Calculated properties

According to PBE+D3(BJ), rhombohedral Ag$_{4}$Al$_{3}$GaO$_{4}$Se$_{4}$ (R3m, No. 160) has a calculated density of 5.951 g/cm^3, a mean nearest-neighbour distance of 2.325 Å, an a-axis length of 5.958 Å, a c of 26.20 Å, a mean interatomic distance between aluminum and its 3 nearest neighbouring atoms of 1.829 Å and a mean interatomic distance between gallium and its 3 nearest neighbouring atoms of 1.942 Å.

According to GGA-PBE, the (001) surface plane of monoclinic Ti$_{2}$GeSi$_{3}$ (P2/c, No. 13) (6.4 Å slab) has a workfunction of 3.88 eV.

According to PET-OMat-S (machine-learned potential), N replacing S (site 2 of 6) in monoclinic TaMo$_{3}$S$_{6}$Se$_{2}$ (Pm, No. 6) (substituted fraction x = 1/12) (remark: doubtful: it includes the strain energy of another functional's geometry) has a substitutional energy of 0.87 eV.

According to PBE+D3(BJ), a freestanding sheet of monoclinic Mo$_{2}$SeS$_{3}$ (Cm, No. 8) (1-layer) has a cleaving energy of 0.53 J m⁻².

According to MACE-MPA-0+D3(BJ) (machine-learned potential), the (11$\bar{2}$0) surface plane of trigonal InScO$_{3}$ (P3m1, No. 156) (10.1 Å slab) has a surface energy of 1.71 J m⁻².

According to HSE06 hybrid DFT, a thin film exposing the (0001) face of Te (tellurium) (approximately 14 Å thick, with S on the outermost Te sites) has a computed band gap of 0.00 eV.

At the HSEsol level, the (11$\bar{2}$0) surface plane of trigonal Cd$_{2}$HgS$_{2}$Te (P3m1, No. 156) (8.6 Å slab) shows an electron affinity of 4.21 eV.

According to DFT-LDA, Sc replacing Ti in 1T-titanium diselenide (1-in-9 doping, with -3.6% equibiaxial strain parallel to (0001)) has a D(E) averaged from about 0.4 eV below to about 0.4 eV above E$_{F}$ of 0.349 states/eV per atom.

According to PET-OMat-S (machine-learned potential), the (11$\bar{2}$0) surface plane of rhombohedral Ta$_{2}$CAl (R$\bar{3}$m, No. 166) (7.7 Å slab) has a surface energy of 2.45 J m⁻².

At the PET-MAD-S 1.6 (machine-learned potential) level, trigonal VBGe$_{2}$ (P3m1, No. 156) shows an atomic volume of 15.1 Å³/atom.

At the GGA-PBEsol level, rhombohedral In$_{3}$GaSbP$_{3}$ (R3m, No. 160) shows a polycrystalline longitudinal sound velocity of 4.503 km/s, an aggregate shear-wave velocity V$_{S}$ of 2.456 km/s and a Debye temperature Θ$_{D}$ from the average sound velocity of 275.1 K.

According to HSE06 hybrid DFT, Sb substituting for Se (site 1 of 3) in HfSnSSe3 (P3m1) (1 in 12) has a computed HOMO-LUMO gap of 0.000 eV.

According to PBE+D3(BJ), a freestanding sheet of rhombohedral Bi$_{2}$Te$_{3}$ (bismuth(III) telluride) (R$\bar{3}$m, No. 166) (2 ML) has a mean nearest-neighbour distance of 3.098 Å, a thickness excluding van der Waals radii of 17.73 Å and a mean interlayer d-spacing of 10.17 Å.

At the GGA-PBE level, a neutral Te vacancy (next to 2 Sn and 1 Zr) in a sheet of ZrSnTe4 (36-atom cell) shows a thickness excluding van der Waals radii of 3.816 Å, a mean outward displacement of first-shell atoms from the defect site of 0.322 Å and a largest atomic shift in the host crystal of 0.460 Å.

At the PBE+D3 level, a freestanding sheet of rhombohedral InGaSe$_{2}$ (R3m, No. 160) (2 ML) shows a computed band gap of 1.04 eV.

According to DFT-LDA, a freestanding sheet of monoclinic WMoTe$_{4}$ (C2/m, No. 12) (2 ML) has an electron affinity of 4.03 eV.